Calculated properties

r²SCAN run on amorphous InGaZnO4 (cooled at 270 K/ps), O atom (bonded to 1 In, 1 Ga and 1 Zn; 3.19 Å from the defect) at interstitial H (charge +1; as a hydroxyl; nearest metals Zn at 2.6 Å, In at 2.6 Å, In at 2.7 Å, Ga at 3.4 Å and Ga at 3.4 Å) (remark: not checked against measurements; a learned potential made the glass; without the cell's charged background, about 0.2 eV higher per unit of positive charge; with the core hole its sign may differ) finished: O 1s binding energy shift in the initial-state approximation, relative to the O mean in the pristine film = 0.26 eV, ΔE_B(O 1s, initial state) with respect to the same site in the defect-free cell = -0.01 eV